Simulation summary

half-Heusler MgNiBi | r2SCAN meta-GGA (remark: not checked against measurements) | Mg s contribution to the projected density of states at the Fermi level: 2 % | Mg p-orbital share of the PDOS at E_F: 3 % | Ni s contribution to the projected density of states at the Fermi level: 3 % | Ni p-orbital share of the PDOS at E_F: 7 % | Ni d contribution to the projected density of states at the Fermi level: 41 % | Bi s contribution to the projected density of states at the Fermi level: 2 %
CrB-type CaSi [Cmcm] | r2SCAN meta-GGA (remark: not checked against measurements) | Ca s contribution to the projected density of states at the Fermi level: 12 % | Ca p-orbital share of the PDOS at E_F: 6 % | Ca d contribution to the projected density of states at the Fermi level: 36 % | Si s contribution to the projected density of states at the Fermi level: 6 % | Si p-orbital share of the PDOS at E_F: 38 % | Si d contribution to the projected density of states at the Fermi level: 3 %
Heusler Ni2HfAl [Fm-3m] | r2SCAN meta-GGA (remark: not checked against measurements) | Hf s contribution to the projected density of states at the Fermi level: 1 % | Hf d contribution to the projected density of states at the Fermi level: 27 % | Al s contribution to the projected density of states at the Fermi level: 1 % | Al p-orbital share of the PDOS at E_F: 14 % | Ni s contribution to the projected density of states at the Fermi level: 4 % | Ni p-orbital share of the PDOS at E_F: 2 %
SrAg2Si2 [I4/mmm, #139] | r2SCAN meta-GGA (remark: not checked against measurements) | Sr s contribution to the projected density of states at the Fermi level: 1 % | Sr p-orbital share of the PDOS at E_F: 1 % | Sr d contribution to the projected density of states at the Fermi level: 7 % | Ag s contribution to the projected density of states at the Fermi level: 4 % | Ag p-orbital share of the PDOS at E_F: 6 % | Ag d contribution to the projected density of states at the Fermi level: 11 %
LiRuIn2 [Fm-3m] | r2SCAN meta-GGA (remark: not checked against measurements) | In p-orbital share of the PDOS at E_F: 32 % | In d contribution to the projected density of states at the Fermi level: 1 %
CaZn2Al2 [I4/mmm, #139] | r2SCAN meta-GGA (remark: not checked against measurements) | Ca s contribution to the projected density of states at the Fermi level: 6 % | Ca p-orbital share of the PDOS at E_F: 2 % | Ca d contribution to the projected density of states at the Fermi level: 9 % | Zn s contribution to the projected density of states at the Fermi level: 8 % | Zn p-orbital share of the PDOS at E_F: 16 % | Zn d contribution to the projected density of states at the Fermi level: 1 %
Mg2Cu [Fddd, #70], with a the shortest axis and c the longest | r2SCAN meta-GGA (remark: not checked against measurements) | Mg s contribution to the projected density of states at the Fermi level: 24 % | Mg p-orbital share of the PDOS at E_F: 38 % | Mg d contribution to the projected density of states at the Fermi level: 1 % | Cu s contribution to the projected density of states at the Fermi level: 12 % | Cu p-orbital share of the PDOS at E_F: 16 % | Cu d contribution to the projected density of states at the Fermi level: 9 %
Cu2ScAl [Fm-3m, #225] | r2SCAN meta-GGA (remark: not checked against measurements) | Cu d contribution to the projected density of states at the Fermi level: 16 %